Computed values

Within ωB97M-V//ωB97X-D3(BJ), gaseous C7H4F3 (SMILES FC(F)(F)c1cc[c]cc1) (remark: not checked against measurements) is found to have an adiabatic ionization potential of 8.53 eV.

ZrCuGa (space group P6$_3$/mmc, #194) (DFT-r2SCAN optimised crystal structure) was studied in r2SCAN+SOC (remark: the lattice has imaginary phonons at 295 K in one or more functionals), where its mean Fermi velocity v$_F$ equals 4.43 ×10⁵ m/s.